Formula & Space group & Case & Functional & Remark & Result \\
\hline
reaction CH$_3$CHF(g) → CH$_3$CH(g) + F(g) & - & parent molecule: 1-fluoroethyl radical & B2GP-PLYP-D3(BJ)//ωB97X-D3(BJ) & not checked against measurements; a ground state's spin is unsure & ΔE$_{diss}$(0 K) 5.16 eV \\
OH/NH-terminated β-Si$_3$N$_4$(0001) with 6.0 OH nm⁻² and 6.0 NH nm⁻² & - & surface Si atom (bonded to 4 N; 2.8 Å below the surface's top heavy atom; one of 9 alike) & r2SCAN on r2SCAN+rVV10 geometries & the surface is metastable, as it has a lower form & net Bader charge of the silicon atom in the ground state 3.09 e; final-state Bader charge of Si, including the core-hole charge 3.07 e \\
amorphous multicomponent oxide with In, Ga and Zn cations in a mole ratio of 1:3:6 & - & In atom (bonded to 4 O; to 5 O without the defect; 3.66 Å from the defect) at interstitial H (charge -1; as H on metal; nearest metals Ga at 1.6 Å, Zn at 1.9 Å, Ga at 2.5 Å, Zn at 3.2 Å and Zn at 3.5 Å) & r2SCAN meta-GGA & such values missed their lab check, which had only other elements; a learned potential made the glass; usually not the lowest form at this charge & quadrupole coupling constant C_Q of ¹¹⁵In 245 MHz; asymmetry parameter η of the electric field gradient tensor 0.72 \\
wurtzite Al0.75Sc0.25N with Y on 8.33% of the cation sites & - & (0001) film at -1% biaxial strain, one quasi-random Al32Sc12Y4N48 cell, lowest unconstrained path found for polarization reversal in 48 formula units & DFT-LDA & not checked against measurements & energy barrier to polarisation reversal, ΔE$_b$ 66.0 meV per formula unit \\
monoclinic HfO2(001) on amorphous SiO2 & - & O atom (bonded to 1 Si at 1.65 Å and 2 Hf at 2.09 to 2.12 Å; 2.4 Å from the defect's centre; 0.2 Å into the monoclinic HfO2 from the interface) at an O vacancy (charge 0; 2.6 Å into the monoclinic HfO2 from the interface) in a stack & r2SCAN ΔSCF on HSE06 geometries & atoms' shifts narrowly missed their lab check; one small model of the interface & O 1s core-level shift relative to the mean binding energy inside the defect-free monoclinic HfO$_2$ 0.52 eV \\
amorphous multicomponent oxide with In, Ga and Zn cations in a mole ratio of 1:2:1 & - & In atom (bonded to 6 O; 3.04 Å from the defect) at interstitial H (charge -1; as a hydroxyl; nearest metals In at 2.5 Å, In at 2.6 Å, In at 2.6 Å, Ga at 2.9 Å and In at 3.0 Å) & LAK on r2SCAN geometries & such values missed their lab check, which had only other elements; a learned potential made the glass; it may ionize in a larger cell; metals trap two of the electrons, and in HSE06 such forms are almost never as stable as charge +1; includes a lasting rearrangement of the glass & quadrupole coupling constant C_Q of ¹¹⁵In 97 MHz \\
a free-standing (001) film of 6 cation layers cut from polar orthorhombic (Pca21) ZrO2 & - & polar axis c, 1×2 cell, with 3 × (OH⁻ added on the positive face and H⁺ added on the negative face) per 53 Å² cell & LDA on r2SCAN+rVV10 geometries & not checked against measurements; includes the effect of the field from its faces' net charge & surface excess energy per unit area relative to the parent crystal and gaseous H$_2$O at 0 K, averaged over both sides 0.787 J m⁻²; excess energy over the bulk monoclinic (P21/c) polymorph and free H$_2$O molecules at 0 K 258.7 meV per cation \\
reaction Co(Me-amd)* → Co(CH3NC(CH3)NCH2)* + H* on Al/Co-terminated CoAl(110) & - & Me-amd: N,N'-dimethylacetamidinate & harmonic transition-state theory on rev-vdW-DF2 & this method missed its lab check on barriers; the program warned about an electronic state & log10 of the reverse rate coefficient in s⁻¹ per surface site at 300 °C, for unit coverages of the reacting species 3.2 \\
atomic Si adsorbed on Ni-terminated δ-Ni2Si(100) (axes b < a < c) & - & - & r2SCAN+rVV10//rev-vdW-DF2 & the same calculation in rev-vdW-DF2 missed its lab check; the surface itself rearranges & ΔE$_f$ [SiH$_4$(g)/H$_2$(g) reference] -0.56 eV \\
4H-SiC & - & iridium dopant on a carbon site, 1×10²⁰ cm⁻³ defects of charge +1 on quasi-cubic C sites of the 4H lattice, mean over crystal directions, ignoring scattering by free carriers & HSE06 (partly with r2SCAN force constants) + T-matrix and Boltzmann transport & the same calculation in r2SCAN missed its lab check on dopants that give free carriers; the defect's scattering is probably a little low; from a small supercell, whose images affect the defect strongly & lattice thermal conductivity κ$_L$ at 200 K 170 W/m·K; lattice thermal conductivity κ$_L$ at 400 K 116 W/m·K; lattice thermal conductivity κ$_L$ at 600 K 88.0 W/m·K \\
beta-Ga2O3 & C2/m & Y on Ga's site, charge 0, on the Ga site with 6 O at 1.94 to 2.07 Å & r2SCAN meta-GGA & - & Bader charge of one O atom 2.1 Å from the defect center -1.34 e; average net Bader charge of 2 oxygen atoms at a distance of 2.2 Å from the defect centre -1.33 e; average net Bader charge of 3 oxygen atoms at a distance of 2.3 Å from the defect centre -1.34 e; average net Bader charge of 2 gallium atoms at a distance of 3.1 Å from the defect centre 2.00 e; Bader charge of one O atom 3.1 Å from the defect center -1.31 e; 2-atom average QTAIM charge for the lower-valued of 2 kinds of Ga site 3.3 Å from the defect centre 1.90 e \\
reaction [Co(C$_3$H$_3$O$_4$)(H$_2$O)$_5$]⁺ ⇌ [Co(C$_3$H$_2$O$_4$)(H$_2$O)$_4$] + H$_2$O + H⁺ in aqueous solution & - & ligand, in any protonation state: malonate & r2SCAN-D4/SMD//B3LYP-D4 with 12 explicit outer waters & the same calculation in ωB97M-V/SMD missed its lab check; the method's mean absolute error on like measurements is 2.6 log units & −log₁₀ K$_a$ (T = 25 °C) -1.2 \\
the aqueous cleavage of the Si-O bond of Si(OH)3-OPO(OH)2 (a cluster model of phosphosilicate glass) by acid hydrolysis with H3O⁺ & - & 3 further explicit waters, etchant at 1 mol/L, associative path & LC-ωPBE-D3(BJ)/SMD//B3LYP-D4 & this method missed its lab check; probably too high, as the hydronium must stay beside the bond & Gibbs free energy barrier at 25 °C (largest rise from the reactants or any preceding minimum) 57.0 kJ/mol; log10 k (Eyring, per bond, k in s⁻¹, 25 °C, 1 M etchant) 2.8 \\
bare Mo(110) & - & reaction MoO2Cl2 → MoO2Cl* + Cl* at a full inhibitor layer of N,N-dimethylaniline (bound by PhNMe2 → C8H10N* + ½ H2; 2.0 per nm²), less one molecule per cell,, 1.54 nm² cell, gas at 10 Pa & transition-state theory on r2SCAN+rVV10 & not checked against measurements; a lower path may exist; from a constrained structure, not a true saddle; its electronic state is in doubt; the top may be a constrained point on the way into the layer; with estimated vibrations & log10 of the prefactor of the reaction from the adsorbed state in s⁻¹ at 400 °C 13.9; log10(k/s⁻¹) from the adsorbed state at 400 °C -15.6 \\
gas-phase reaction e + SnI → I⁺ + Sn + 2e & - & - & PBE0-D3(BJ)//ωB97X-D3(BJ) & not checked against measurements; an atom's spin-orbit lowering may be too small & thermochemical onset at 0 K 13.20 eV \\
gaseous Zn(OH)(acac) & - & name: (acetylacetonato)(hydroxo)zinc & binary-encounter-Bethe (BEB) theory on Hartree-Fock orbitals with an ωB97M-V threshold & not checked against measurements & peak electron-impact TICS 17.1 Å²; electron ionization (EI) cross-section peak energy 91 eV \\
La$_2$Rh$_3$Si$_5$ & #72 & after r2SCAN structural relaxation, unit cell with c < a < b & r2SCAN + Boltzmann transport with a constant mean free path & this method missed its lab check; the bands' parts of the mean Hall coefficient nearly cancel, so unequal scattering could change even its sign & ordinary low-field Hall coefficient R$_H$ for B ∥ a at 295 K (negative for electrons) -4.46 ×10⁻¹⁰ m³/C; weak-field ordinary Hall coefficient at 295 K with the magnetic field along the b axis -4.14 ×10⁻¹⁰ m³/C; R$_H$ (ordinary, B → 0, B ∥ c, T = 295 K, negative if electron-like) -4.34 ×10⁻¹⁰ m³/C; 295 K ordinary Hall coeff. (low field, avg. over directions, − for electrons, + for holes) -4.31 ×10⁻¹⁰ m³/C \\
the reaction CHCHCHCHCH* + O* → CHCHCHCHC* + OH* on Ir(111) & - & - & optB88-vdW//rev-vdW-DF2 & not checked against measurements & Δ$_r$E for separately adsorbed species 0.03 eV \\
Co on Mo's site in free-standing monolayer 2H-MoS2 & - & - & dielectric-dependent range-separated hybrid r2SCAN & such values missed their lab check & (+1/+2) double donor level above the valence band -0.20 eV; (+1/+2) double donor level below the conduction band 2.95 eV; defect level ε(+2/+1) with respect to the vacuum level -6.86 eV; (0/+1) donor level above the valence band 0.75 eV; (0/+1) donor level below the conduction band 2.00 eV; defect level ε(+1/0) with respect to the vacuum level -5.91 eV \\
gas-phase reaction In(NMe2)(OH)2 → In(OH)2 + NMe2 & - & - & a collision-limit estimate on CCSD(T)//PBE0-D3(BJ) & not checked against measurements & upper bound on log10(k∞/s⁻¹) at 200 °C -6.5; upper bound on log10(k∞/s⁻¹) at 300 °C -2.1; upper bound on log10(k∞/s⁻¹) at 400 °C 1.1 \\
baddeleyite-type HfO$_2$ & - & interstitial hydrogen paired with a carbon dopant on an oxygen site, charge 0, spin 1/2, on the O site with 3 Hf at a mean 2.08 Å, about C1 symmetry, nucleus: O with 3 Hf at 2.05 to 2.13 Å, 2.86 Å from the atom with the most spin & HSE06 hybrid DFT & this charge is never the stable one & p contribution to the site's PAW-sphere spin magnetisation 0.024 electrons \\
wurtzite GaN with 33.3% Y on the cation sublattice & - & (0001) film, -1% biaxial strain, one Ga$_{32}$Y$_{16}$N$_{48}$ SQS & r2SCAN+rVV10 & - & mean Z*$_⊥$(Ga), perpendicular to c 2.69 e; mean Z*$_{33}$ of Ga (3 ∥ c) 2.78 e; mean Z*$_⊥$(Y), perpendicular to c 3.22 e; mean Z*$_{33}$ of Y (3 ∥ c) 3.41 e; mean Z*$_⊥$(N), perpendicular to c -2.87 e; mean Z*$_{33}$ of N (3 ∥ c) -2.99 e \\
bare TiN(100) & - & surface Ti atom (bonded to 5 N, and to F of the adsorbate; 0.1 Å above the adsorbate-free surface's top heavy atom; one of 2 alike) beside reacted F2 (split into 2 × F (on Ti)), coverage 0.86 per nm² & r2SCAN ΔSCF on r2SCAN+rVV10 geometries & its lab check passed, but had no case like this; its calibration, in a metal, may not carry over; other products may be lower & Ti 2p3/2 core-level binding energy (CLBE, Fermi-level reference, aligned to one measured peak) 455.63 eV \\
SiN(a) → N(a) + Si(a) dissociation step on the Ru(0001) facet & - & - & rev-vdW-DF2 & this method missed its lab check & E$_a$ from the adsorbed reactant 0.33 eV \\
amorphous InGaZnO$_4$ cooled from the melt at 3 K/ps & - & O atom (bonded to 1 In, 2 Ga and 1 Zn; 3.07 Å from the defect) at an O vacancy holding one H (charge +1; as H on metal; the missing O was bonded to 3 In and 1 Zn; nearest metals In at 2.1 Å, In at 2.1 Å, In at 2.5 Å, Zn at 2.7 Å and Ga at 3.1 Å) & LAK on r2SCAN geometries & such values missed their lab check; a learned potential made the glass & electric quadrupole coupling constant C_Q of the O-17 nucleus -2.40 MHz \\
CrB$_4$ & #58 & after r2SCAN structural relaxation, unit cell with c < a < b & r2SCAN + Boltzmann transport with a constant mean free path & this method missed its lab check; the bands' parts of the mean Hall coefficient nearly cancel, so unequal scattering could change even its sign; so anisotropic that a polycrystal's value can lie far from the mean & ordinary low-field Hall coefficient R$_H$ for B ∥ a at 295 K (negative for electrons) -0.072 ×10⁻¹⁰ m³/C; weak-field ordinary Hall coefficient at 295 K with the magnetic field along the b axis -25.5 ×10⁻¹⁰ m³/C; R$_H$ (ordinary, B → 0, B ∥ c, T = 295 K, negative if electron-like) 7.71 ×10⁻¹⁰ m³/C; 295 K ordinary Hall coeff. (low field, avg. over directions, − for electrons, + for holes) -5.94 ×10⁻¹⁰ m³/C \\
Al dopant on the Hf site at the 180° (010) domain wall in orthorhombic Pca2_1 HfO$_2$ & - & with the tetragonal pattern reversed and the polar layers in register, which is locally Pbca, at -2% biaxial strain across the polar axis, charge -1, defect at (0, 0, 0) of the non-polar parent's cell, one defect per 52 Å² of wall & r2SCAN+rVV10 & - & smallest Al bond length, most stable domain-wall configuration 1.84 angstrom; Al Bader charge at the energetically favored wall site 2.59 e; shortest Al bond length in the preferred domain 1.84 angstrom; Q$_B$(Al), lower-energy domain 2.59 e \\
added Al atom in a-Y$_2$O$_3$ & - & q = +3, cell-to-cell mean & PBEsol on r2SCAN geometries & not checked against measurements; a learned potential made the glass; may be too low, as a lower state was found & energy barrier to migrate 10 Å from the most stable site 3.56 eV \\
Pd grown pseudomorphically on Re(0001) & - & - & RPBE & the same calculation in r2SCAN+rVV10 missed its lab check on wetting & energy released per atom on forming the first monolayer from free gas-phase atoms (positive if exothermic) 3.70 eV; subsurface burial energy of the first monolayer, per atom (negative if burial is favored) 1.12 eV \\
Os$_2$Al$_3$ & #139 & randomly distributed substitutional Os on Al sites, defect site fraction 6.0/100 overall, 10% on Al sites, FM initial guess, static ions, mean over x, y and z & LDA + Kubo-Greenwood on PBEsol geometries & not checked against measurements; over 15% unsure, as the sampled cells differ & spin-up residual resistivity (spin parallel to the initial moments) 410 μΩ cm; spin-resolved residual resistivity for spin opposite to the starting magnetization 410 μΩ cm \\
LiNbO3 & R3c & LiNbO3-type structure, in compression along [2-1-10], other stresses relaxed & r2SCAN meta-GGA & - & smallest eigenvalue ρv² of the acoustic tensor under 14% compressive strain 2.5 GPa \\
sapphire (Al$_2$O$_3$) & - & fluorine dopant on an oxygen site paired with a carbon dopant on an aluminum site, charge +2, C1 symmetry, local vibrational mode: the highest of 3 & r2SCAN meta-GGA & its lab check passed, but had no case like this & harmonic vibrational wavenumber 1409 cm⁻¹; ω$_{harm}$ (¹²C → ¹³C at the defect's C) 1368 cm⁻¹ \\